Calculated properties

a free-standing (001) film of 6 cation layers cut from monoclinic (P21/c) Hf0.5Zr0.5O2, Hf and Zr in alternate planes, 2×1 cell, bare, doped with 2 Dy for Hf and 1 O vacancy per 53 Å² cell, dopants in the middle layers by PBEsol on r²SCAN+rVV10 geometries (remark: not checked against measurements) -> dopant solution energy per Dy atom, bixbyite Dy2O3 consumed and monoclinic HfO2 released 0.543 eV per Dy